LAK run on KBiNb2O6 in I-42m finished: average volume per atom = 13 A^3/atom
DFT (PBEsol) run on orthorhombic potassium niobate, under 7.5 GPa finished: calculated minimum direct band gap = 2.498 eV
DFT (r2SCAN) run on CuCd₂InS₄ in No. 8 finished: crystallographic density D_x = 4.728 g/cc, mean nearest-neighbour (NN) spacing = 2.414 angstrom, a = 14.98 angstrom, unit-cell edge length b = 4.039 angstrom, c lattice constant = 6.966 angstrom, conventional unit-cell parameter β = 117.7 °
vdW-DF-cx+U run on CaTiSeO₆ in No. 162 (remark: doubtful: it includes the strain energy of another functional's geometry) finished: ΔE relative to the P312 configuration = 215.6 meV per atom
MACE-MPA-0+D3(BJ) (machine-learned potential) run on InAl₃S₄ in No. 186 finished: modulus of rigidity (Hill average) = 16.26 GPa, Hill-averaged Young's modulus = 41.17 GPa, single-crystal elastic constant C11 = 83.52 GPa, single-crystal elastic constant C12 = 30.10 GPa, single-crystal elastic constant C13 = 11.35 GPa, single-crystal elastic constant C33 = 30.93 GPa
r²SCAN+rVV10 run on GeC in P63/mmc, -3.6% uniaxial strain along [0001] (remark: without LO-TO splitting) finished: highest Γ-point phonon frequency = 869 cm-1
TM run on BaSr₄Y₄ in No. 139 finished: density of electronic states g(E) within roughly 0.2 eV on either side of the Fermi level = 1.924 states/eV per atom
PET-OMat-S (machine-learned potential) run on Co₃Ni₂ in No. 164 finished: average volume per atom = 11 A^3/atom
hybrid DFT (HSE06) run on Be₂SnPbAs₄ in No. 82, under 4 GPa finished: calculated bandgap = 0.5 eV
hybrid DFT (HSE06) run on BeCd₃SeTe₃ in No. 8 finished: a = 16.17 angstrom, unit-cell edge length b = 4.392 angstrom, c lattice constant = 7.637 angstrom, crystallographic density D_x = 5.564 g/cc, mean nearest-neighbour (NN) spacing = 2.575 angstrom, conventional unit-cell parameter β = 117.2 °
DFT (PBEsol) run on AgF₂H in No. 166, under 8 GPa finished: crystallographic density D_x = 5.959 g/cc, mean nearest-neighbour (NN) spacing = 1.443 angstrom, smallest first-neighbour distance of fluorine = 1.130 angstrom, distance from fluorine to the furthest atom in its first coordination sphere = 1.130 angstrom, ΔV/V = -25.96 %
WC run on Nb₂PtLi₃ in No. 25, using the Nb₂PtPd₃ cell parameters finished: density of electronic states g(E) within roughly 0.2 eV on either side of the Fermi level = 0.674 states/eV per atom
rev-vdW-DF2+U+SOC run on DyAuPd₄ in No. 216 finished: net spin moment = 0.8 Bohr magnetons per atom
DFT (r2SCAN) run on NiCoSn4 in I422 finished: density of electronic states g(E) within roughly 0.2 eV on either side of the Fermi level = 0.435 states/eV per atom
hybrid DFT (HSE06) run on pyrite-type GeN₂, -2% axial strain in the [111] direction finished: photon energy at which the absorption coefficient reaches 10 μm⁻¹ = 5.289 eV, reflectance at 589 nm = 16.92 %, index of refraction at 589 nm = 2.397, absorption index k at 589 nm = 0.000, index of refraction at 193 nm = 3.001, absorption index k at 193 nm = 0.359
DFT (r2SCAN) run on Mn₂CoPb₃ in No. 65, using the Mn₂CoSn₃ cell parameters finished: density of electronic states g(E) within roughly 0.2 eV on either side of the Fermi level = 0.531 states/eV per atom, spin polarization ratio near the Fermi energy = -17.53 %, maximum site-projected spin moment = 3.491 Bohr magnetons
DFT (r2SCAN) run on dizirconium silicide in No. 62, +2.4% isotropic strain within the (001) plane finished: a = 7.278 angstrom, unit-cell edge length b = 3.980 angstrom, c lattice constant = 8.470 angstrom, crystallographic density D_x = 5.700 g/cc, mean nearest-neighbour (NN) spacing = 2.771 angstrom, smallest first-neighbour distance of zirconium = 2.713 angstrom [lab value: unstrained Zr2Si (tetragonal, I4/mcm): density 5.99 g/cm³ (theoretical density)]
MACE-MPA-0 (machine-learned potential) run on TaTi₅Fe₄Cu₂ in No. 139 finished: modulus of rigidity (Hill average) = 58.94 GPa, Hill-averaged Young's modulus = 156.6 GPa, single-crystal elastic constant C11 = 243.5 GPa, single-crystal elastic constant C12 = 103.9 GPa, single-crystal elastic constant C13 = 123.1 GPa, single-crystal elastic constant C33 = 188.9 GPa
DFT (r2SCAN) run on LaSb₂O₄Cl in No. 123 finished: crystallographic density D_x = 6.009 g/cc, mean nearest-neighbour (NN) spacing = 2.356 angstrom, a = 3.850 angstrom, c lattice constant = 8.985 angstrom, avg. NN distance at the La site (8 neighbors) = 2.474 angstrom
DFT (r2SCAN) run on Ag₅Li₃ in No. 123, -1% isotropic strain within the (110) plane finished: density of electronic states g(E) within roughly 0.2 eV on either side of the Fermi level = 0.326 states/eV per atom, energy difference ΔE with respect to the unstrained lattice = 1.199 meV per atom, average of the two in-plane principal stresses (tension taken as positive) = -0.632 GPa
DFT (r2SCAN) run on MnHfF₆ in No. 225, ↑↑↓↓ spin order finished: net spin moment = 0.0 Bohr magnetons per atom
HSE03 run on Sr₃CaO₄ in No. 221 finished: average volume per atom = 16 A^3/atom
DFT (r2SCAN) run on HfTi₂Cr₂N₅ in No. 160, -1.2% isotropic strain within the (10-10) plane finished: net spin moment = 0.4 Bohr magnetons per atom
hybrid DFT (HSE06) run on TaPd9Ga2 in P4/mmm finished: density of electronic states g(E) within roughly 0.4 eV on either side of the Fermi level = 0.286 states/eV per atom